With DFT (r2SCAN), we obtain for the recoil ejection of Cl from the surface of Ge(111) surface with every top-layer atom capped by a single Cl (kick along the outward normal to the Cl atom, which has 1 Cl-Ge bond to the surface and is outermost, 1.25 nm² cell at 0 K) a d(Cl–Ge) for the bond to the surface before the kick of 2.16 Å and a q_Bader of the kicked Cl (before the kick) of -0.49 e.